## Mn2VAl3 in P4/mmm
GGA-PBEsol results
polycrystalline transverse sound velocity: 4.021 km s⁻¹
elastic-constant Debye temperature TD: 563.0 K

## Sc2GaAlN4 in P2/m
GGA-PBEsol results
polycrystalline transverse sound velocity: 5.155 km s⁻¹
elastic-constant Debye temperature TD: 791.0 K

## Ca2SnGeTe4 in P2/m
DFT-LDA results
polycrystalline transverse sound velocity: 2.340 km s⁻¹
elastic-constant Debye temperature TD: 249.8 K

## HfZrZnIn in I4/mmm
PET-OMAD-S (machine-learned potential) results
polycrystalline transverse sound velocity: 2.195 km s⁻¹
elastic-constant Debye temperature TD: 272.3 K

## Ta4RhAu3 in I4/mmm
PET-OMat-S (machine-learned potential) results
polycrystalline transverse sound velocity: 2.193 km s⁻¹
elastic-constant Debye temperature TD: 283.8 K

## Sb2Te2SeS in P-1
GGA-PBEsol results
polycrystalline transverse sound velocity: 1.403 km s⁻¹
elastic-constant Debye temperature TD: 152.2 K

## Ge in Cmcm
r²SCAN results
polycrystalline transverse sound velocity: 2.924 km s⁻¹
elastic-constant Debye temperature TD: 330.9 K
experiment: Ge (Fd-3m): transverse speed of sound = 3.1 km/s (293 K); Ge (phase not stated): Debye temperature = 374 K (low-temperature value)

## Ga4AlSb5 in Imm2
GGA-PBEsol results
polycrystalline transverse sound velocity: 2.414 km s⁻¹
elastic-constant Debye temperature TD: 260.8 K